Simulation summary

Compound & Symmetry & Case & observed & Functional & Remark & Result \\
\hline
HgCdZn$_2$Se$_4$ & Pmm2, No. 25 & - & - & DFT (PBEsol) & - & formation energy -0.51 eV atom⁻¹ \\
RuNiAl$_2$ & Fm-3m, No. 225 & - & - & r2SCAN meta-GGA & - & mean atomic volume 12.5 Å³/atom \\
Zr2InAl & Cmmm & - & - & PET-OMAD-S (machine-learned potential) & - & formation energy -0.41 eV atom⁻¹ \\
Ga$_5$In$_3$N$_6$As$_2$ & P3m1, No. 156 & - & - & r2SCAN-L & - & computed VBM–CBM gap 0.00 eV \\
TlPS$_3$ & Immm, No. 71 & - & - & DFT (PBEsol) & - & frequency of the lowest Γ-point optical mode (negative values denote imaginary frequencies) 22.10 1/cm; ⟨ε$_∞$⟩ 6.881; directionally averaged long-wavelength refractive index 2.623 \\
Ag$_3$AlGa$_2$Se$_6$ & P31m, No. 157 & - & - & r2SCAN meta-GGA & - & mean atomic volume 21.7 Å³/atom \\
NaAlZrO$_4$ & I-4, No. 82 & - & - & MACE-MPA-0 (machine-learned potential) & - & bulk modulus 40 GPa \\
SnGe$_7$ & I-42m, No. 121 & - & - & r2SCAN meta-GGA & - & formation energy 0.02 eV atom⁻¹ \\
AgSiP & R3m & - & - & DFT (PBEsol) & without LO-TO splitting & highest Γ-point phonon frequency 531 1/cm \\
SrScPt$_2$Zn & F222, No. 22 & - & - & r2SCAN meta-GGA & - & N(E) within ~0.4 eV of E$_F$ 0.524 states/eV per atom \\
MgV$_2$Ga$_4$ & I4/mmm, No. 139 & - & - & PET-OMAD-S (machine-learned potential) & - & frequency of the lowest Γ-point optical mode (negative values denote imaginary frequencies) 115.1 1/cm \\
Ga$_3$AlAsSb$_3$ & P3m1, No. 156 & - & - & HSE06 hybrid DFT & - & frequency of the lowest Γ-point optical mode (negative values denote imaginary frequencies) 40.89 1/cm \\
TiPtCu & P4/nmm, No. 129 & - & - & DFT (PBEsol) & - & N(E) within ~0.2 eV of E$_F$ 0.413 states/eV per atom \\
RbLaSTe & R3m & - & - & DFT (PBEsol) & - & mean atomic volume 34.2 Å³/atom \\
Bi$_4$Se$_3$O$_4$ & Amm2, No. 38 & - & - & WC & doubtful & electron effective mass m* 0.41 m_e \\
C38-type MnAlGe & - & ε$_{biax}$ = +2% in the (110) plane & unstrained MnAlGe (Cu2Sb type, P4/nmm): saturation moment per atom 0.567 μB (spontaneous moment) & HSE06 hybrid DFT & - & magnetization M 1.21 μB per atom \\